PuTiBr6 [C2/m] by r²SCAN+U+rVV10 -> volume magnetization μ_0M 0.28 T
Na2BiAtO6 [P21/c] by DFT-r2SCAN -> conduction-band effective mass 0.46 mₑ